First-principles data

Crystal	System	Method	Remark	Result
bare In0.5Ga0.5As(110)	C atom (bonded to 3 H and C; one of 2 alike) of intact adsorbed iPrOH, coverage 0.69 per nm²	HSE06 ΔSCF on r²SCAN+rVV10 geometries	its lab check passed, but had no case like this; the alloy is an ordered stand-in	EB(C 1s) (adsorbate-free surface E_vac = 0, calibrated to one experimental line) 290.17 eV
bare Ru(0001) slab	C atom (bonded to H and 2 C, and to Ru of the surface; C-C 1.44 to 1.48 Å, C-surface Ru 2.17 Å; one of 2 alike) of intact adsorbed Mo(C6H6)2, coverage = 0.99/nm2	PBEsol ΔSCF on r²SCAN+rVV10 geometries	its lab check passed, but had no case like this; partly dissociated, with a bond stretched by over 18%; at best metastable, as a reacted form is lower	C 1s binding energy (referenced to the Fermi level, calibrated to one measured line) 283.95 eV
clean (100) surface of TiN	C atom (bonded to 3 H and N; one of 4 alike) of intact adsorbed Hf(NEtMe)4, coverage = 0.56/nm2	RPBE ΔSCF on r²SCAN+rVV10 geometries	its lab check passed, but had no case like this; the hole is probably overscreened in this small cell	C 1s binding energy (referenced to the Fermi level, calibrated to one measured line) 286.44 eV
bare Re(0001) slab	C atom (in C3H9Si; bonded to 3 H and Si, and to Re of the surface) of the adsorbed product of the step SiMe3(NMe2) → SiMe3* + NMe2*, coverage = 0.95/nm2	RPBE ΔSCF on r²SCAN+rVV10 geometries	its lab check passed, but had no case like this; the product may have lower forms	C 1s binding energy (referenced to the Fermi level, calibrated to one measured line) 283.74 eV
Si0.5Ge0.5(100)-(2×1), with one Cl on each dimer atom	C atom (in C2H5; bonded to 3 H and C) of reacted ZnEt2 (split into C2H5ClZn (with Cl from the slab, on Cl) and C2H5 (on Ge)), coverage 0.82 per nm²	PBEsol ΔSCF on r²SCAN+rVV10 geometries	its lab check passed, but had no case like this; one random arrangement of the alloy; other products may be lower	EB(C 1s) (adsorbate-free surface E_vac = 0, calibrated to one experimental line) 289.72 eV
bare Ge(100) slab with p(2×2) dimer buckling	C atom (in C8H24N4Ta; bonded to 3 H and N; one of 8 alike) of reacted Ta(NMe2)5 (split into C8H24N4Ta (on Ge) and C2H6N (on Ge)), coverage = 0.78/nm2	PBEsol ΔSCF on r²SCAN+rVV10 geometries	its lab check passed, but had no case like this; other products may be lower	EB(C 1s) (adsorbate-free surface E_vac = 0, calibrated to one experimental line) 290.97 eV
(101) face of alpha-cristobalite SiO2 carrying 4.9 hydroxyls per square nanometre as single silanols	C atom (in C6H16O4V; bonded to 3 H and C; one of 4 alike) of the adsorbed product of the step O-VO(OiPr)2* + H2O → O-V(OH)2(OiPr)2* (earlier: VO(OiPr)3 binds at O-H and loses OiPr as iPrOH), coverage = 0.61/nm2	r²SCAN ΔSCF on r²SCAN+rVV10 geometries	its lab check passed, but had no case like this; the product may have lower forms	EB(C 1s) (adsorbate-free surface E_vac = 0, calibrated to one experimental line) 290.14 eV
bare monoclinic ZrO2(-111)	C atom (in C3H7O; bonded to 3 H and C; one of 2 alike) of reacted Ti(OiPr)4 (split into C9H21O3Ti (on O and Zr) and C3H7O (on Zr)), coverage 0.56 per nm²	PBEsol ΔSCF on r²SCAN+rVV10 geometries	its lab check passed, but had no case like this; other products may be lower	EB(C 1s) (adsorbate-free surface E_vac = 0, calibrated to one experimental line) 289.49 eV
bare monoclinic HfO2(001)	C atom (bonded to 3 H and Al, and to Hf of the surface) of intact adsorbed AlMe3, coverage 0.95 per nm²	PBEsol ΔSCF on r²SCAN+rVV10 geometries	its lab check passed, but had no case like this; the surface is metastable, as it has a lower form; at best metastable, as a reacted form is lower	EB(C 1s) (adsorbate-free surface E_vac = 0, calibrated to one experimental line) 289.24 eV
bare Co(0001) slab	C atom (bonded to O and W; one of 3 alike) of intact adsorbed W(CO)6, coverage = 1.19/nm2	r²SCAN ΔSCF on r²SCAN+rVV10 geometries	its lab check passed, but had no case like this; at best metastable, as a reacted form is lower	C 1s binding energy (referenced to the Fermi level, calibrated to one measured line) 285.73 eV
adsorbate-free 4H-SiC(11-20) surface	C atom (in C2H5S; bonded to 3 H and C) of reacted EtSH (split into C2H5S (on Si) and H (on C)), coverage = 0.93/nm2	r²SCAN ΔSCF on r²SCAN+rVV10 geometries	its lab check passed, but had no case like this; other products may be lower	EB(C 1s) (adsorbate-free surface E_vac = 0, calibrated to one experimental line) 289.85 eV; C 1s chemical shift referenced to the substrate's own C 1s line 2.04 eV; ΔBE_initial(C 1s) vs. substrate peak 0.15 eV; C 1s final-state shift vs. the substrate line 1.89 eV
hydroxylated anatase TiO2(001), with 4.7 terminal OH per nm²	C atom (bonded to 2 H and 2 C; one of 4 alike) of intact adsorbed HexSH, coverage 0.78 per nm²	r²SCAN ΔSCF on r²SCAN+rVV10 geometries	its lab check passed, but had no case like this; the real surface's full reconstruction is left out	EB(C 1s) (adsorbate-free surface E_vac = 0, calibrated to one experimental line) 289.82 eV
bare (010) β-Ga2O3	C atom (in C4H12N2Si; bonded to 3 H and N; C-N 1.50 Å) of reacted SiH(NMe2)3 (split into C4H12N2Si (on Ga and O), H (on Ga) and C2H6N (on Ga)), coverage = 0.73/nm2	HSE06 ΔSCF on r²SCAN+rVV10 geometries	its lab check passed, but had no case like this; the surface is metastable, as it has a lower form; other products may be lower	EB(C 1s) (adsorbate-free surface E_vac = 0, calibrated to one experimental line) 291.85 eV
bare bixbyite In2O3(111)	C atom (bonded to 3 H and N; 1.5 Å above the adsorbate-free surface's top heavy atom; one of 2 alike) of intact adsorbed Hf(NEtMe)4, coverage 0.56 per nm²	r²SCAN ΔSCF on r²SCAN+rVV10 geometries	its lab check passed, but had no case like this	EB(C 1s) (adsorbate-free surface E_vac = 0, calibrated to one experimental line) 290.97 eV
Si(100)(2×1) with 0.5 ML OH and 0.5 ML H paired on each dimer, with OH confined to one side of the row	C atom (bonded to 3 H and N; one of 6 alike) of intact adsorbed Al(NMe2)3, coverage = 0.85/nm2	PBEsol ΔSCF on r²SCAN+rVV10 geometries	its lab check passed, but had no case like this; the surface is metastable, as it has a lower form; at best metastable, as a reacted form is lower	EB(C 1s) (adsorbate-free surface E_vac = 0, calibrated to one experimental line) 289.76 eV
p(2×2)-O/Pt(111) (0.25 ML, fcc hollow)	C atom (in C5H5; bonded to H and 2 C; one of 2 alike) of the adsorbed product of the step RuCp2 → Ru(C5H5)* + C5H5*, coverage = 0.94/nm2	r²SCAN ΔSCF on r²SCAN+rVV10 geometries	its lab check passed, but had no case like this; the program warned about the relaxation's electronic state; the product may have lower forms	C 1s binding energy (referenced to the Fermi level, calibrated to one measured line) 283.46 eV
clean (111) surface of Cu2O	C atom (in C8H21N2Si; bonded to 3 H and C; one of 4 alike) of reacted SiH2(NEt2)2 (split into C8H21N2Si (on Cu and O) and H (on Cu)), coverage = 0.81/nm2	HSE06 ΔSCF on r²SCAN+rVV10 geometries	its lab check passed, but had no case like this; another termination may be more stable; the surface is metastable, as it has a lower form; includes a rearrangement of the slab; other products may be lower	EB(C 1s) (adsorbate-free surface E_vac = 0, calibrated to one experimental line) 290.64 eV
pristine (010) facet of Pnma NiSi (smallest lattice constant b)	C atom (bonded to 3 H and C; one of 3 alike) of intact adsorbed tBuOH, coverage = 0.89/nm2	r²SCAN ΔSCF on r²SCAN+rVV10 geometries	its lab check passed, but had no case like this; the thin slab distorts; the surface is metastable, as it has a lower form; the hole is probably overscreened in this small cell	C 1s binding energy (referenced to the Fermi level, calibrated to one measured line) 285.42 eV
bare Mo(110)	C atom (in C10H24N3W; bonded to 3 H and C; one of 6 alike) of reacted W(NtBu)2(NMe2)2 (split into C10H24N3W (on Mo) and C2H6N (on Mo)), coverage 0.65 per nm²	PBEsol ΔSCF on r²SCAN+rVV10 geometries	its lab check passed, but had no case like this; other products may be lower; the hole is probably overscreened in this small cell; a charge-transfer final state, so the main line may lie higher	C 1s binding energy (referenced to the Fermi level, calibrated to one measured line) 285.36 eV
chlorinated α-Al2O3(0001) surface holding 5.1 bridging OH and 5.1 terminal Cl per nm²	C atom (in C4H10AlO; bonded to H, O and 2 C) of the adsorbed product of the step O-H* + AlMe2(OiPr) → O-AlMe(OiPr)* + CH4, coverage = 0.73/nm2	r²SCAN ΔSCF on r²SCAN+rVV10 geometries	its lab check passed, but had no case like this; the product may have lower forms	EB(C 1s) (adsorbate-free surface E_vac = 0, calibrated to one experimental line) 292.94 eV
hydroxylated (0001) surface of wurtzite ZnO with 5.6 bridging OH groups per nm²	C atom (in C4H10AlO; bonded to 3 H and Al) of the adsorbed product of the step O-H* + AlMe2(OiPr) → O-AlMe(OiPr)* + CH4, coverage = 0.92/nm2	PBEsol ΔSCF on r²SCAN+rVV10 geometries	its lab check passed, but had no case like this; the slab has an unscreened polarization field; the slab's own field lowers the top's lines by roughly 0.2 eV against the substrate's; the product may have lower forms	EB(C 1s) (adsorbate-free surface E_vac = 0, calibrated to one experimental line) 286.82 eV
clean (10-10) surface of AlN	C atom (bonded to O and Mo; C-O 1.21 Å, C-Mo 1.95 Å; one of 2 alike) of intact adsorbed Mo(CO)6, coverage = 1.08/nm2	HSE06 ΔSCF on r²SCAN+rVV10 geometries	its lab check passed, but had no case like this; a bond of the surface opens	EB(C 1s) (adsorbate-free surface E_vac = 0, calibrated to one experimental line) 291.02 eV
(2×1)-reconstructed bare diamond(100) surface with unbuckled dimers	C atom (in C2H3O2; bonded to 2 O and C, and to C of the surface) of reacted acetic acid (split into C2H3O2 (on C) and H (on C)), coverage = 0.99/nm2	PBEsol ΔSCF on r²SCAN+rVV10 geometries	other products may be lower	EB(C 1s) (adsorbate-free surface E_vac = 0, calibrated to one experimental line) 293.18 eV; C 1s chemical shift referenced to the substrate's own C 1s line 2.12 eV
bare (0001) β-Si3N4	C atom (bonded to 2 C and Co) of intact adsorbed dicobalt hexacarbonyl tert-butylacetylene, coverage = 0.67/nm2	PBEsol ΔSCF on r²SCAN+rVV10 geometries	its lab check passed, but had no case like this; the surface is metastable, as it has a lower form; partly dissociated, with a bond stretched by over 18%; at best metastable, as a reacted form is lower; a bond of the surface opens	EB(C 1s) (adsorbate-free surface E_vac = 0, calibrated to one experimental line) 288.64 eV